Al self-interstitial diffusion along the Σ3 (112)[1-10] symmetric tilt GB in CsCl-type RhAl | DFT (PBEsol) (remark: not checked against measurements) | segregation energy from the same defect in bulk RhAl (negative if bound) -3.05 eV